Calculated properties

Crystal	Case	Method	Remark	Result
hydroxyl-covered monoclinic HfO2(-111) with OH densities of 2.3 nm⁻² (terminal) and 2.3 nm⁻² (bridging)	Cl atom (bonded to Ta; Cl-Ta 2.33 Å) of intact adsorbed TaCl5, coverage 0.76 per nm²	HSE06 ΔSCF on r2SCAN+rVV10 geometries	not checked against measurements; a bond of the surface opens	core-level Cl 2p3/2 binding-energy shift relative to Cl bonded to Ta in gaseous TaCl5, a mean over 5 such atoms -2.31 eV
α-cristobalite SiO2(101) with 4.9 single silanols per nm²	Cl atom (bonded to Sn; accepting an H bond from O; one of 2 alike) of intact adsorbed SnCl2, coverage 0.61 per nm²	PBEsol ΔSCF on r2SCAN+rVV10 geometries	not checked against measurements	Cl 2p3/2 binding energy shift relative to Cl bonded to Sn in gas-phase SnCl2 -0.82 eV
clean (-111) face of ZrO2 in the monoclinic phase	Cl atom (bonded to 3 Zr of the surface) of the adsorbed product of the step SiCl3* → SiCl2* + Cl* (earlier: Si2Cl6 dissociates at its bond to SiCl3; SiCl3 = trichlorosilyl), coverage 0.75 per nm²	HSE06 ΔSCF on r2SCAN+rVV10 geometries	not checked against measurements; the product may have lower forms	Cl 2p3/2 binding energy shift relative to Cl bonded to Si in gas-phase Si2Cl6 -2.16 eV
clean (0001)-oriented α-Al2O3 surface	Cl atom (bonded to Sn; one of 2 alike) of intact adsorbed SnCl4, coverage 0.73 per nm²	PBEsol ΔSCF on r2SCAN+rVV10 geometries	not checked against measurements; partly dissociated, with a bond stretched by over 18%; at best metastable, as a reacted form is lower	Cl 2p3/2 binding energy shift relative to Cl bonded to Sn in gas-phase SnCl4 -3.13 eV
hydroxylated MgO(111), with 13.1 bridging OH per nm²	Cl atom (bonded to Si; accepting 2 H bonds from O; Cl-Si 2.25 Å) of intact adsorbed SiH2Cl2, coverage 1.09 per nm²	HSE06 ΔSCF on r2SCAN+rVV10 geometries	not checked against measurements; at best metastable, as a reacted form is lower; a bond of the surface opens	Cl 2p3/2 binding energy shift relative to Cl bonded to Si in gas-phase SiH2Cl2 -4.95 eV
bare In0.5Ga0.5As(110)	Cl atom (bonded to Mo, and to In of the surface) of intact adsorbed MoO2Cl2, coverage 0.69 per nm²	PBEsol ΔSCF on r2SCAN+rVV10 geometries	not checked against measurements; the alloy is an ordered stand-in	Cl 2p3/2 binding energy shift relative to Cl bonded to Mo in gas-phase MoO2Cl2 -2.94 eV
NH2/NH-terminated a-Si3N4 (4.3 NH2 nm⁻², 4.3 NH nm⁻²)	Cl atom (bonded to Ta; accepting an H bond from N; one of 5 alike) of intact adsorbed TaCl5, coverage 0.86 per nm²	PBEsol ΔSCF on r2SCAN+rVV10 geometries	not checked against measurements; one small patch, and a learned potential made the glass; the surface is metastable, as it has a lower form; a bond of the surface opens	core-level Cl 2p3/2 binding-energy shift relative to Cl bonded to Ta in gaseous TaCl5, a mean over 5 such atoms -3.37 eV
hydroxylated hexagonal La2O3(0001), with 10.0 OH per nm²	Cl atom (in Cl3Zr; bonded to Zr, and to La of the surface; accepting 2 H bonds from O; one of 2 alike) of the adsorbed product of the step O-H* + ZrCl4 → O-ZrCl3* + HCl, coverage 0.83 per nm²	HSE06 ΔSCF on r2SCAN+rVV10 geometries	not checked against measurements; one of several forms of this termination; the surface is metastable, as it has a lower form; the product may have lower forms; a little less sure, as it converged slowly	Cl 2p3/2 binding energy shift relative to Cl bonded to Zr in gas-phase ZrCl4 -3.75 eV
anatase TiO2(001) hydroxylated to 4.7 terminal OH groups/nm²	Cl atom (bonded to Hf) of intact adsorbed HfCl4, coverage 0.78 per nm²	r2SCAN ΔSCF on r2SCAN+rVV10 geometries	not checked against measurements; the real surface's full reconstruction is left out	Cl 2p3/2 binding energy shift relative to Cl bonded to Hf in gas-phase HfCl4 -1.99 eV; ΔBE_initial(Cl 2p3/2) vs. Cl bonded to Hf in HfCl4(g) -0.79 eV; final-state effect on the Cl 2p3/2 core-electron binding energy shift from Cl bonded to Hf in gaseous HfCl4 -1.20 eV
bare W(110) surface	Cl atom (in ClTi; bonded to Ti, and to W of the surface) of the adsorbed product of the step TiCl2* → TiCl* + Cl* (earlier: TiCl4 dissociates at its bond to Cl, then the fragment gives Cl to the face), coverage 0.88 per nm²	RPBE ΔSCF on r2SCAN+rVV10 geometries	not checked against measurements; the product may have lower forms	ΔBE(Cl 2p3/2) vs. Cl bonded to Ti in TiCl4(g) (adsorbate-free surface work function Φ added) -2.24 eV
bare Cu(100) surface	Cl atom (in Cl5Si2; bonded to Si, and to Cu of the surface; Cl-Si 2.17 Å, Cl-surface Cu 2.55 Å) of reacted Si2Cl6 (split into Cl5Si2 (on Cu) and Cl (on Cu)), coverage 0.99 per nm²	RPBE ΔSCF on r2SCAN+rVV10 geometries	not checked against measurements; other products may be lower	ΔBE(Cl 2p3/2) vs. Cl bonded to Si in Si2Cl6(g) (adsorbate-free surface work function Φ added) -2.81 eV
bare Co(0001) surface	Cl atom (in AlCl2; bonded to Al, and to 3 Co of the surface) of the adsorbed product of the step AlCl3 → AlCl2* + Cl*, coverage 1.19 per nm²	PBEsol ΔSCF on r2SCAN+rVV10 geometries	not checked against measurements; the product may have lower forms	ΔBE(Cl 2p3/2) vs. Cl bonded to Al in AlCl3(g) (adsorbate-free surface work function Φ added) -2.32 eV
OH/H-terminated Si(100)-(2×1) (one of each per dimer, all OH on the same side of the dimer row)	Cl atom (bonded to Nb; Cl-Nb 2.33 Å; one of 4 alike) of intact adsorbed NbCl5, coverage 0.85 per nm²	HSE06 ΔSCF on r2SCAN+rVV10 geometries	not checked against measurements; the surface is metastable, as it has a lower form; less sure, as electrons probably drifted into a level that the hole pulls down	core-level Cl 2p3/2 binding-energy shift relative to Cl bonded to Nb in gaseous NbCl5, a mean over 5 such atoms -2.45 eV
bare CoSi2(111), ending in a Si-Co-Si trilayer	Cl atom (bonded to Mo, and to Si of the surface; one of 2 alike) of intact adsorbed MoOCl4, coverage 0.91 per nm²	r2SCAN ΔSCF on r2SCAN+rVV10 geometries	not checked against measurements; partly dissociated, with a bond stretched by over 18%; at best metastable, as a reacted form is lower	ΔBE(Cl 2p3/2) vs. Cl bonded to Mo in MoOCl4(g) (adsorbate-free surface work function Φ added) -1.78 eV; Cl 2p3/2 BE shift, initial-state part (adsorbate-free surface WF added, reference: Cl bonded to Mo in gas-phase MoOCl4) 0.44 eV; Cl 2p3/2 BE shift due to final-state effects, referenced to Cl bound to Mo in MoOCl4 vapor (WF of the adsorbate-free surface added to the BE) -2.22 eV
OH/H-terminated AlN(10-10) (one OH on each top-layer Al, one H on each top-layer N)	Cl atom (bonded to Zr; one of 4 alike) of intact adsorbed ZrCl4, coverage 1.08 per nm²	r2SCAN ΔSCF on r2SCAN+rVV10 geometries	not checked against measurements; the surface is metastable, as it has a lower form	Cl 2p3/2 binding energy shift relative to Cl bonded to Zr in gas-phase ZrCl4 -2.81 eV; ΔBE_initial(Cl 2p3/2) vs. Cl bonded to Zr in ZrCl4(g) -1.87 eV; final-state effect on the Cl 2p3/2 core-electron binding energy shift from Cl bonded to Zr in gaseous ZrCl4 -0.94 eV
clean TiN(100)	Cl atom (in CH3AlCl; bonded to Al, and to Ti of the surface) of the adsorbed product of the step AlMe2Cl → AlMeCl* + Me*, coverage 0.86 per nm²	RPBE ΔSCF on r2SCAN+rVV10 geometries	not checked against measurements; the program warned about the relaxation's electronic state; the product may have lower forms	core-level Cl 2p3/2 binding-energy shift (relative to Cl bonded to Al in gaseous AlMe2Cl, after adding the adsorbate-free surface's work function) -3.11 eV
bare Ir(111) surface	Cl atom (bonded to 3 Ir of the surface) of the adsorbed product of the step MoCl5 → MoCl4* + Cl*, coverage 0.98 per nm²	PBEsol ΔSCF on r2SCAN+rVV10 geometries	not checked against measurements; the product may have lower forms	ΔBE(Cl 2p3/2) vs. Cl bonded to H in HCl(g) (adsorbate-free surface work function Φ added) -2.94 eV
clean NiAl(110)	Cl atom (bonded to Ta) of intact adsorbed TaCl5, coverage 1.08 per nm²	PBEsol ΔSCF on r2SCAN+rVV10 geometries	not checked against measurements; a charge-transfer final state, so the main line may lie higher	ΔE_B(Cl 2p3/2) + Φ(adsorbate-free surface), relative to the average over 5 Cl bonded to Ta in gaseous TaCl5 -3.39 eV
bare Mo(110) surface	Cl atom (bonded to 3 Mo of the surface; one of 4 alike) of reacted WCl6 (split into Cl2W (on Mo) and 4 × Cl (on Mo)), coverage 0.89 per nm²	RPBE ΔSCF on r2SCAN+rVV10 geometries	not checked against measurements; other products may be lower	ΔBE(Cl 2p3/2) vs. Cl bonded to W in WCl6(g) (adsorbate-free surface work function Φ added) -1.76 eV
bare β-Ga2O3(010)	Cl atom (bonded to 2 Ga of the surface) of reacted SiMe3Cl (split into C3H9Si (on O) and Cl (on Ga)), coverage 0.73 per nm²	PBEsol ΔSCF on r2SCAN+rVV10 geometries	not checked against measurements; the surface is metastable, as it has a lower form; other products may be lower	ΔBE(Cl 2p3/2) relative to gas-phase (CH3)3SiCl (Cl bonded to Si) 0.03 eV
bare Ta(110)	Cl atom (bonded to 4 Ta of the surface; one of 2 alike) of the adsorbed product of the step TiCl3* → TiCl2* + Cl* (earlier: TiCl4 dissociates at its bond to Cl), coverage 0.81 per nm²	PBEsol ΔSCF on r2SCAN+rVV10 geometries	not checked against measurements; may be in another magnetic state; the product may have lower forms	ΔBE(Cl 2p3/2) vs. Cl bonded to Ti in TiCl4(g) (adsorbate-free surface work function Φ added) -1.23 eV
clean InP(110)	Cl atom (bonded to P and In of the surface) of reacted ClF3 (split into Cl (on In and P), 2 × F (on In) and F (on P)), coverage 0.68 per nm²	PBEsol ΔSCF on r2SCAN+rVV10 geometries	not checked against measurements; other products may be lower	Cl 2p3/2 chemical shift referenced to the chlorine atom bonded to 3 F in the free ClF3 molecule -7.76 eV
bixbyite In2O3 exposing an adsorbate-free (111) plane	Cl atom (in ClH2Si; bonded to Si) of reacted SiH2Cl2 (split into ClH2Si (on O) and Cl (on In)), coverage 0.56 per nm²	PBEsol ΔSCF on r2SCAN+rVV10 geometries	not checked against measurements; other products may be lower	Cl 2p3/2 binding energy shift relative to Cl bonded to Si in gas-phase SiH2Cl2 -0.82 eV
bare Rh(111)	Cl atom (bonded to 3 Rh of the surface) of reacted SiHCl3 (split into Cl2Si (on Rh), H (on Rh) and Cl (on Rh)), coverage 1.01 per nm²	RPBE ΔSCF on r2SCAN+rVV10 geometries	not checked against measurements; other products may be lower	ΔBE(Cl 2p3/2) vs. Cl bonded to Si in SiHCl3(g) (adsorbate-free surface work function Φ added) -2.86 eV